Computed values

formula  symmetry  case  method  remark  result
monoclinic (P21/c) ZrO2 with Zn on 3.12% of the cation sites and compensating vacancies on 1.56% of the O sites  -  clamped to the polar phase's (001) plane at +2% biaxial strain, in its own lowest orientation, one quasi-random Zr31ZnO63 cell  r²SCAN+rVV10  not checked against measurements  smallest of the three pseudocubic lattice parameters 5.154 angstrom; intermediate pseudocubic lattice constant 5.160 angstrom; largest pseudocubic lattice parameter 5.369 angstrom
dissociation of adsorbed Ir(cyclo[CCHCHCHCH])(C2H4)2 into Ir(C2H4)2* and cyclo[CCHCHCHCH]* on Ir(100)  -  -  r²SCAN+rVV10//rev-vdW-DF2  the same calculation in rev-vdW-DF2 missed its lab check; an adsorbate's ring lies on the surface, and has nearly left its metal  intrinsic activation energy of the surface step, from the adsorbed reactant 0.49 eV
hydroxylated α-cristobalite SiO2(101) (single silanols, 4.9 OH/nm²)  -  band of the O-H stretch of weakly hydrogen-bonded OH bonded to Hf and Si (one mode per cell) at the reacting site after the step O-HfBr3* + NH3 → O-HfBr2(NH2)* + HBr (earlier: HfBr4 binds at O-H and loses Br as HBr), 1.6 nm² cell  GGA-PBEsol  not checked against measurements; another conformer than in r2SCAN+rVV10; the product may have lower forms  IR band intensity per simulation cell (electric field along the surface normal) 22 km/mol
beta-gallium oxide  C2/m  Be–Al defect pair (Be(Ga)–Al(Ga)), charge +1, spin 1, on the Ga site with 4 O at a mean 1.84 Å and the Ga site with 6 O at a mean 2.00 Å, about C1 symmetry, nucleus: Ga with 6 O at 1.91 to 2.18 Å, 2.18 Å from the atom with the most spin  PBEsol on HSE06 geometries  the isotropic part lacks core polarization  ⁶⁹Ga isotropic hyperfine coupling -23.5 MHz; dipolar hyperfine coupling T(⁶⁹Ga) (A∥ = A_iso + 2T) 0.18 MHz